Computed values

* clean (001)-oriented monoclinic HfO$_2$ surface, surface Hf atom (bonded to 5 O, and to Cl of the adsorbate; 0.7 Å below the adsorbate-free surface's top heavy atom) beside reacted TaCl5 (split into Cl4Ta (on Hf and O) and Cl (on Hf)), areal coverage of 0.95 per square nanometer: r²SCAN+rVV10 (remark: the surface is metastable, as it has a lower form; other products may be lower) distance from Hf to its nearest bonded O neighbour 1.96 Å, max. Hf-O bond distance 2.61 Å, d(Hf–Cl_ads) 2.57 Å